First-principles data

PBEsol run on tetragonal Cd1 Te3 Zn2 (space group I-4m2, No. 119), +4.5% shear strain between [001] and [110] finished: mean distance to the closest neighbouring atom = 2.654 Å, shortest bond length from Zn to its first coordination sphere = 2.627 Å, largest Zn–ligand distance in the first coordination shell = 2.656 Å
PBEsol run on monoclinic Mo1 N2 Zr1 (space group C2/m, No. 12), +1.6% biaxial strain in the (001) plane, other dimensions held finished: mean distance to the closest neighbouring atom = 2.184 Å, shortest bond length from Mo to its first coordination sphere = 2.122 Å, largest Mo–ligand distance in the first coordination shell = 2.377 Å
PBEsol run on monoclinic Cd1 Hg1 Mg2 Te4 (space group Cm, No. 8), +1.5% biaxial strain in the (001) plane, other dimensions held finished: mean distance to the closest neighbouring atom = 2.821 Å, shortest bond length from Te to its first coordination sphere = 2.811 Å, largest Te–ligand distance in the first coordination shell = 2.859 Å
PBE run on Mo1 S4 Sn1, 2D form finished: mean distance to the closest neighbouring atom = 2.452 Å, thickness between the outermost atoms = 2.864 Å, unit cell dimension a = 3.471 Å, lattice parameter b = 6.500 Å, mean distance between the molybdenum site and the 6 closest atoms = 2.437 Å
PBEsol run on N1 Te2 Ti1 Zr1, 2D form, -0.75% biaxial strain in its plane finished: mean distance to the closest neighbouring atom = 2.461 Å, thickness between the outermost atoms = 6.404 Å, shortest bond length from Te to its first coordination sphere = 2.787 Å, largest Te–ligand distance in the first coordination shell = 2.931 Å
PBEsol run on rhombohedral Ge1 N2 Zn1 (space group R3m, No. 160), +2% uniaxial strain along [0001], other dimensions held finished: mean distance to the closest neighbouring atom = 1.882 Å, shortest bond length from Zn to its first coordination sphere = 1.969 Å, largest Zn–ligand distance in the first coordination shell = 2.126 Å
LDA run on monoclinic Hg1 Mg2 S2 Se1 (space group Cm, No. 8), on the lattice of Cd2HgS2Se finished: mean distance to the closest neighbouring atom = 2.500 Å, mean distance between the magnesium site and the 4 closest atoms = 2.512 Å
PBEsol run on Si2GeO6 (space group C222), +2.4% uniaxial strain along [100], other dimensions held finished: mean distance to the closest neighbouring atom = 1.640 Å, shortest bond length from Si to its first coordination sphere = 1.627 Å, largest Si–ligand distance in the first coordination shell = 1.628 Å
LDA run on CsPt2Se3 (space group R-3m), +2% biaxial strain in the (10-10) plane, other dimensions held finished: mean distance to the closest neighbouring atom = 2.623 Å, shortest bond length from Se to its first coordination sphere = 2.437 Å, largest Se–ligand distance in the first coordination shell = 2.521 Å
PBEsol run on monoclinic Fe2 Mn1 (space group C2/m, No. 12), +2.4% uniaxial strain along [001], other dimensions held finished: mean distance to the closest neighbouring atom = 2.435 Å, shortest bond length from Mn to its first coordination sphere = 2.454 Å, largest Mn–ligand distance in the first coordination shell = 2.521 Å
r²SCAN run on cubic Al1 Ga6 In1 Sb8 (space group F-43m, No. 216), +3% biaxial strain in the (110) plane, other dimensions held finished: mean distance to the closest neighbouring atom = 2.712 Å, shortest bond length from In to its first coordination sphere = 2.816 Å, largest In–ligand distance in the first coordination shell = 2.834 Å
PBEsol run on InScN2 (space group P3m1), on the lattice of InGaN2 finished: mean distance to the closest neighbouring atom = 2.042 Å, mean distance between the scandium site and the 4 closest atoms = 2.029 Å